barium digermanate (BaGe2O5) (space group Cmce, #64) was studied in TASK, where its theoretical TASK band gap indirectness (E_dir − Eg) equals 0.00 eV.